Simulation summary

DFT (LDA) run on montebrasite (LiHAlPO5), neutral Al monovacancy (V_Al) (site 2 of 2), simulation box of 36 atoms finished: net spin moment of the cell = 3 μB
r²SCAN+D4 run on Zn3Ga2Se6 (space group R3), neutral Ga monovacancy (V_Ga) (site 2 of 2), simulation box of 44 atoms (remark: doubtful: the moment doesn't fit the electron count, so bands are partly filled on this k-mesh) finished: net spin moment of the cell = 1.493 μB, largest spin moment on one atom = 0.289 μB
r²SCAN+rVV10 run on Ca3SiO (space group Imma), Cr-on-Ca substitution (Cr_Ca) (11-fold site), substitution level 1/18 finished: net spin moment of the cell = 4.031 μB, largest spin moment on one atom = 3.390 μB
MS0 run on Ruddlesden-Popper Sr2TiO4 (space group I4/mmm), Co substituting for Ti, 1 in 5 finished: net spin moment of the cell = 1 μB, largest spin moment on one atom = 0.605 μB